First-principles data

We ran r²SCAN on the zinc aluminum nitride ZnAlN (R3m) (NSP calculation) and found that its mean atomic volume is 12 A^3/atom.

We ran r2SCAN+rVV10 on Si3BP5 (P63/mmc) and found that its mean atomic volume is 17 A^3/atom.

When GeV2O7 (Pnma) is calculated with r2SCAN+rVV10, the mean atomic volume is 10 A^3/atom.

We ran r2SCAN+rVV10 on the lanthanum iron sulfide La2FeS4 (P21/c) and found that its mean atomic volume is 24 A^3/atom.

We ran r2SCAN+U on the iron gallium oxide Fe3GaO6 (R-3m) and found that its mean atomic volume is 11 A^3/atom.

We ran r2SCAN+U+rVV10 on the tin vanadium fluoride SnVF4 (P63/mmc) and found that its mean atomic volume is 13 A^3/atom.

We ran r²SCAN on the barium silver phosphide BaAg3P (P3m1) and found that its mean atomic volume is 23 A^3/atom.

We ran r²SCAN on Rh4SbTe3 (P-6m2) and found that its mean atomic volume is 20 A^3/atom.